Computed values

1. bare Rh(111), band of the symmetric Rh-F stretch of F bonded to three Rh (one mode per cell) at the reacting site before the step F* + BF2* → BF3 (earlier: BF3 dissociates at its bond to F), 1.0 nm² cell: PBEsol (remark: not checked against measurements) infrared intensity (per cell, field normal to the surface) 3.8 km/mol
2. Ag (Fm$\bar{3}$m, cubic), Os_Ag at the ISF on the (111) plane: r2SCAN magnetic moment of Os (far from the fault) 0.88 μB